DFT results

When an O atom (bonded to 3 In and 1 Zn; 2.89 Å from the defect) at an O vacancy with one H 2.7 Å away (charge -1; as H on metal; the missing O was bonded to 1 Ga and 2 Zn; the metals nearest to the vacant site are Ga at 1.4 Å, Zn at 1.8 Å, Ga at 2.9 Å, Zn at 3.4 Å and Ga at 3.7 Å) in amorphous InGaZnO4 of low density (5.53 g/cm³) is calculated with DFT (r2SCAN) (remark: not checked against measurements; a learned potential made the glass; metals trap two of the electrons, and in HSE06 such forms are almost never as stable as charge +1; without the cell's charged background, about 0.2 eV higher per unit of positive charge; with the core hole its sign may differ), the O 1s XPS binding energy shift (initial-state approximation) referenced to the mean of all O sites in the defect-free film is -0.28 eV and the defect-induced initial-state shift in the O 1s binding energy of the same atom is -0.19 eV.
We ran r2SCAN+rVV10 on a bilayer of α-In2Se3-type Al2Te3 (fourfold side down) with its upper layer shifted 5/12 of the cell's long diagonal from AbBcA AcCbA stacking (sites lettered from the bottom, anions in capitals, AbBcA BaAcB is at 1/3) (remark: not checked against measurements; rough, as the gap is nearly or fully closed) and found that its E − E(AbBcA BaAcB) is 9.39 meV per unit cell, its distance from the top atomic plane of the lower layer to the bottom atomic plane of the upper layer is 3.631 Å and its electrostatic potential difference (vacuum above minus vacuum below) is -2528.5 mV.